First-principles data

amorphous In-Ga-Zn oxide (In:Ga:Zn = 1:1:4), Zn atom (with a share of the trapped electrons; neighbours O at 1.96, 1.99 and 2.04 Å; nearest metal Zn at 2.48 Å; 2.11 Å from the defect) at an O vacancy with one H 3.8 Å away (charge -1; as H on metal; the missing O was bonded to 1 In, 1 Ga and 2 Zn; the metals nearest to the vacant site are Zn at 1.6 Å, In at 1.6 Å, Zn at 2.1 Å, Zn at 2.4 Å and Ga at 2.9 Å) | LAK on r2SCAN geometries (remark: such values missed their lab check; a learned potential made the glass; it may ionize in a larger cell; metals trap two of the electrons, and in HSE06 such forms are almost never as stable as charge +1) | electric quadrupole interaction constant C_Q(⁶⁷Zn): 27.8 MHz | asymmetry parameter η of the electric field gradient tensor: 0.13
sinoite (disilicon dinitride oxide), Si-site Al neighboring Si-site B, ground-state configuration in each charge state | hybrid DFT (HSE06) (remark: the supercell may bias an open shell's anisotropy; not checked against measurements) | algebraically smallest eigenvalue of P_ij, the elastic dipole tensor, in the -1 charge state with E_F at the valence-band edge (positive if the crystal expands): -2.8 eV | elastic dipole P_mid (intermediate eigenvalue, positive for outward expansion of the crystal), charge -1, E_F = VBM: 0.8 eV | largest principal elastic dipole component, q = -1, Fermi level referenced to and set at the VBM (positive sign for lattice dilation): 1.7 eV
gaseous B(NH2)(NHtBu)2, name: aminobis(tert-butylamino)borane | ωB97M-V//ωB97X-D3(BJ) | ionisation energy (vertical): 7.97 eV
c-boron nitride, B-site C neighboring B-site Si, charge +1, spin 1/2, about Cs symmetry, nucleus: B with 4 N at 1.54 to 1.57 Å, 2.32 Å from the atom with the most spin, mean of 2 alike | hybrid DFT (HSE06) (remark: this charge is never the stable one; in a test radical the isotropic part was over 25% off the all-electron value) | isotropic hyperfine parameter a for ¹¹B: 20.0 MHz | ¹¹B anisotropic hyperfine constant b (A∥ = a + 2b): 1.54 MHz
amorphous InGaZnO4 containing an O_i defect, at a site where it rests at charge 0 as a peroxide ion, with O bonded to Ga at 2.00 Å, Zn at 2.28 Å, and O bonded to Ga at 1.93 Å, Zn at 2.14 Å, In at 2.43 Å | DD-PBE0 (remark: a learned potential made the glass; not checked against measurements, and a related check on crystals missed; a single hole may be bound too weakly; one site in one model) | effective electron correlation energy (U): -0.44 eV
4H-carborundum, C-site Cl neighboring Si-site Ga, 4H polytype, charge +1, spin 1/2, on the hexagonal site of C and the hexagonal site of Si, about Cs symmetry, nucleus: Si with 3 C at 1.83 Å, 1 Cl at 2.47 Å and 3 Si at 2.62 to 2.63 Å, with the most spin | hybrid DFT (HSE06) | integrated spin magnetization in the atom's Voronoi volume: 0.317 electrons | l = 0 projected spin population in the atom's PAW sphere: 0.015 electrons | atomic p spin population ρ_p (PAW sphere): 0.135 electrons | N_d↑ − N_d↓ in the atom's PAW sphere: 0.014 electrons
bixbyite In2O3 (Ia-3), C on O's site next to Ga on In's site, charge +2, C1 symmetry, local vibrational mode: the 3rd highest of 3 found about its light atoms, mainly a stretch of Ga-C | DFT (r2SCAN) (remark: its lab check passed, but had no case like this) | harmonic isotope shift ν(¹³C) − ν(¹²C) for substitution of the defect C atom: -8.8 cm-1
bare GaN(10-10), reaction AlMe3 → AlMe2* + Me* (dissociative adsorption), 0.99 nm² surface cell | rev-vdW-DF2//r2SCAN+rVV10 (remark: not checked against measurements) | initial-state adsorption energy ΔE_ads (negative if energetically favourable): -1.83 eV | reaction energy relative to the separated reactants: -2.62 eV | ΔE from isolated reactants to the product in its lowest-energy configuration found: -2.90 eV
polar orthorhombic (Pca21) HfO2 with N on 3.12% of the anion sites and compensating vacancies on 1.56% of the O sites, clamped to the polar phase's (001) plane at 0% biaxial strain, in its own lowest orientation, Hf32O61N2 cell | r2SCAN+rVV10 (remark: not checked against measurements) | relative energy (polar Pca2_1 film = 0): 0.0 meV per formula unit
scandium aluminum nitride (ScAl7N8) (No. 8), Ar interstitial defect, alloy with ordered site occupancies | r2SCAN with HSE06 band edges (remark: the carriers may be the host's own; a lower state may be missing; the guest may have taken a host atom's site; a charge may not be stable; the host's gap may be too narrow; not converged with the cell's size) | transition level ε(+2/+1) measured from the VBM: 1.72 eV | transition level ε(+2/+1) measured down from the CBM: 3.63 eV
H_i defect in amorphous In-Ga-Zn oxide, cation ratio In:Ga:Zn = 2:1:1, number of atoms: 171, sample index: 1, Fermi level: CBM, reference: ½H2 | hybrid DFT (HSE06) (remark: a learned potential made the glass; the activation energy is too high, to judge by measurements) | formation plus migration energy for long-range diffusion, from the lowest-energy site, charge state +1: 0.13 eV
O interstitial near the Ge(001) interface with Al2O3, 6.7 Å into the Ge from interface 2, the lower (001) face of Ge against Al2O3, bonded to 2 Ge at charge 0 | hybrid DFT (HSE06) (remark: one site in one model) | net spin moment, q = 0: 0.00 Bohr magnetons | length of the shortest bond formed by the O atom, with Ge, charge state 0: 1.763 Å | Q(O) from IAO analysis, charge state 0: -0.83 e